Calculated properties

Ge₆Sn₃SiC₆ in Pm, #6 by PBEsol → energy of mixing from Ge3Si2C3 and Ge3Sn2C3 in the Fmm2 structure 7.957 meV/atom